DFT results

Ba3Ge2N2 (P21/m)
functional: phonons alone in r2SCAN, at 300 K
electron λ_mfp (300 K, r2SCAN): 9.1 nm

TbFe2Al10 (Cmcm)
functional: r2SCAN+DMFT at 600 K with a fixed double counting
relative change in resistivity for a tenfold reduction in the assumed scattering rate: 84 %